Computed values

Task: estimate the rev-vdW-DF2 result for the reaction 22 TiSi(s) + Ti(CH3)2Cp2(g) → 11 TiSi2(s) + 12 TiC(s) + 8 H2(g) (remark: this method missed its lab check, putting depositions too far uphill).
Answer: electronic reaction energy -6.25 eV, reaction free energy with each gas at 1 bar (200 °C) -11.98 eV, reaction free energy with each gas at 1 bar (300 °C) -12.78 eV and reaction free energy with each gas at 1 bar (400 °C) -13.58 eV

Q: What does PBEsol on HSE06 geometries give for La on Hf's site next to Zr on Hf's site in monoclinic HfO2 in P21/c (charge +1, spin 1, about C1 symmetry, nucleus: O with 1 O at 2.10 Å and 4 Hf at 2.20 to 2.45 Å, 4.9 Å from the atom with the most spin)?
A: The isotropic ¹⁷O hyperfine coupling a is -26.3 MHz, the axial ¹⁷O hyperfine coupling b (A∥ = a + 2b) is -29.9 MHz, the quadrupole coupling eQVzz/h of ¹⁷O is -5.52 MHz and the net spin on the atom (in its Voronoi cell) is 0.381 electrons.

Task: estimate the optB86b-vdW result for a parallel bilayer of GaSe-type AlSe on SnS2 sliding from AbC AbbA to AbC BccB stacking (sites lettered from the bottom, anions in capitals, strained to a common lattice) (remark: not checked against measurements; sensitive to the choice of valence shells).
Answer: interlayer binding energy (in AbC AbbA stacking) 19.69 meV/Å², sliding barrier (out of AbC AbbA stacking) 17.40 meV per unit cell, sliding barrier per area (out of AbC AbbA stacking) 1.460 meV/Å², sliding barrier (out of AbC BccB stacking) 14.56 meV per unit cell and peak interlayer shear stress (out of AbC AbbA stacking) 339 MPa

Q: What does collision-limit rate theory on PBE0-D3(BJ)//ωB97X-D3(BJ) give for the reaction of ScBr<sub>3</sub> with SiHCl<sub>3</sub> to form Sc(SiCl<sub>3</sub>)Br<sub>2</sub> and HBr in the gas phase (remark: not checked against measurements; no saddle was found, and the real rate may be far lower; an atom bridges the metal and another atom in the product)?
A: The log10 of an upper bound on the rate constant in cm³ molecule⁻¹ s⁻¹ (100 °C, high-pressure limit) is -29.6, the log10 of an upper bound on the rate constant in cm³ molecule⁻¹ s⁻¹ (200 °C, high-pressure limit) is -25.5, the log10 of an upper bound on the rate constant in cm³ molecule⁻¹ s⁻¹ (300 °C, high-pressure limit) is -22.8 and the log10 of an upper bound on the rate constant in cm³ molecule⁻¹ s⁻¹ (400 °C, high-pressure limit) is -20.8.

Task: estimate the rev-vdW-DF2 result for the reaction AlI3* → AlI2* + I* on Al-terminated γ-TiAl(110) precovered with 3.7 CH3CH(CH3)O per nm² (1.37 nm² cell) (remark: this method missed its lab check on clean surfaces' barriers; the saddle has no imaginary mode on a rigid slab; the layer rearranges into a higher form than its reference, and a lower one may exist; the search may have missed a lower arrangement of the layer; the barrier may be too low, as DFT didn't follow the whole path; an earlier saddle may be higher; the clean surface's value is doubtful).
Answer: energy of the transition state less that on the clean surface, both relative to the gas 1.76 eV

Q: What does BEEF-vdW + harmonic transition-state theory on rescaled rev-vdW-DF2 geometries and vibrations give for outward diffusion of O at the stepped Ir(211) surface (the most weakly bound atom of an adsorbed layer of 5.5 O atoms/nm² (4 per cell), with the others left on the surface, from its most stable site 2.15 to 4.3 Å deep to that up to 2.15 Å deep) (remark: not checked against measurements)?
A: The log10 of the rate constant in s⁻¹ (200 °C) is -7.0, the log10 of the rate constant in s⁻¹ (300 °C) is -3.5 and the log10 of the rate constant in s⁻¹ (400 °C) is -1.0.

Q: What does ωB97M-V/SMD//B3LYP-D4 give for aqueous acidic Si–N hydrolysis in a silicon nitride cluster model (ring Si(NH<sub>2</sub>)<sub>2</sub>NH(SiH<sub>2</sub>NH)<sub>3</sub>, site Si(NH<sub>2</sub>)<sub>2</sub>-NH, acid H<sub>3</sub>O⁺) (3 further explicit waters, etchant at 1 mol/L, associative path) (remark: this method missed its lab check)?
A: The electronic energy of the third intermediate relative to the separated reactants (adduct) is -128.0 kJ/mol, the electronic energy of the fourth intermediate relative to the separated reactants (adduct) is -124.6 kJ/mol, the electronic energy of the fourth transition state relative to the separated reactants (Si-N breaks) is -98.7 kJ/mol and the electronic energy of the product complex relative to the separated reactants is -195.4 kJ/mol.

Q: What does r2SCAN meta-GGA give for a Ga atom (bonded to 5 O at 1.87 to 1.98 Å) (the lower in coupling of 2 such) in amorphous-phase Ga<sub>2</sub>O<sub>3</sub> (defect-free, quenched sample 6) (remark: such values missed their lab check; a learned potential made the glass)?
A: The quadrupole coupling C_Q of ⁷¹Ga is -15.1 MHz and the field-gradient asymmetry η is 0.75.

Q: What does DFT-LDA give for layered hexagonal GaN co-doped with 16.7 cat% Ca and 8.33 cat% Nb, held flat (stress-free, one quasi-random Ga36Ca8Nb4N48 cell) (remark: not checked against measurements)?
A: The energy relative to the wurtzite phase is 297.0 meV per formula unit.

Q: What does r2SCAN+rVV10 give for the reaction NH3(g) + Cl* → NH2* + HCl(g) (exchange with a surface group; the molecule's H atom bonds to the surface group's Cl atom, and the rest of the molecule stays on the surface) at a surface Al atom on (11-20) face of AlN, otherwise bare (a neighbouring N bears H, 1.07 nm² cell)?
A: The zero-point correction to the adsorption energy before reaction is 0.12 eV and the zero-point correction to the reaction energy (from the separated reactants to the separated products) is -0.08 eV.

Task: estimate the HSE06 on r2SCAN geometries result for Na interstitial at the 30° Shockley partial dislocation in silicon in #227 (Burgers vector 1/6⟨112⟩, line along ⟨110⟩, glide plane (111), core structure: glide set, with its core atoms paired along the line, one defect per 15.4 Å of line) (remark: not checked against measurements).
Answer: most stable charge state (at the core, Fermi level at mid-gap) 1 e and most stable charge state (in the bulk, Fermi level at mid-gap) 1 e

Q: What does r2SCAN meta-GGA give for an O atom (bonded to 3 Ga; 2.40 Å from the defect) at an O vacancy holding one H (charge -1; as H on metal; the missing O was bonded to 3 Ga; nearest metals Ga at 1.6 Å, Ga at 1.7 Å, Ga at 2.1 Å, Ga at 3.2 Å and Ga at 3.6 Å) in amorphous Ga-Zn oxide (Ga:Zn = 5:1) (remark: such values missed their lab check; a learned potential made the glass; metals trap two of the electrons)?
A: The quadrupole coupling C_Q of ¹⁷O is 6.03 MHz and the field-gradient asymmetry η is 0.07.

Q: What does r2SCAN+rVV10 with HSE06 band edges give for a Cu<sub>Hf</sub> center in 1T-hafnium disulfide (remark: a charge may not be stable; this method missed its lab check)?
A: The highest stable charge is 1 e.

Task: estimate the rev-vdW-DF2 result for an ordered monolayer of the amine C4H11N (R-NH2 → RNH2*, R = butyl) on bare rutile GeO2(110) (3.74 molecules per nm², 2 per cell) (remark: this kind of calculation missed its lab check; sensitive to the slab's thickness; such changes were mostly too negative).
Answer: change in work function on coating (the step in the vacuum level, with no band bending) -3.24 eV

Q: What does harmonic transition-state theory on optB88-vdW//rev-vdW-DF2 give for the loss of one Cl atom from adsorbed RuCl2(CO)3 to the Ru(0001) surface, leaving RuCl(CO)3* and Cl*, at a boron precoverage of 23.6 atoms per nm² (periodic surface cell of 1.02 square nanometres) (remark: the same calculation in rev-vdW-DF2 missed its lab check on clean surfaces' barriers; the surface itself rearranges; the layer has a lower arrangement that the search missed; the saddle has no imaginary mode on a rigid slab; the search may have missed a lower arrangement of the layer; may be too fast, as any rise to the separated fragments isn't counted; further bonds break past the saddle)?
A: The log10 of the forward rate constant in s⁻¹ (200 °C) is 10.0, the log10 of the forward rate constant in s⁻¹ (300 °C) is 10.6 and the log10 of the forward rate constant in s⁻¹ (400 °C) is 10.9.

Task: estimate the LAK on r2SCAN geometries result for an O atom (bonded to 1 In and 2 Ga; 2.82 Å from the defect) at an O vacancy with one H 3.4 Å away (charge -1; as H on metal; the missing O was bonded to 2 In, 1 Ga and 1 Zn; the metals nearest to the vacant site are In at 1.5 Å, In at 1.8 Å, In at 2.6 Å, In at 2.8 Å and Ga at 3.4 Å) in a-In–Ga–Zn–O with cation ratio In:Ga:Zn = 2:3:1 (remark: such values missed their lab check; a learned potential made the glass; metals trap two of the electrons, and in HSE06 such forms are almost never as stable as charge +1).
Answer: quadrupole coupling C_Q of ¹⁷O 4.45 MHz